Computed values

Formula	Symmetry	Theory	Bulk modulus [GPa]
β-zinc orthophosphate	No. 14	DFT-r2SCAN	89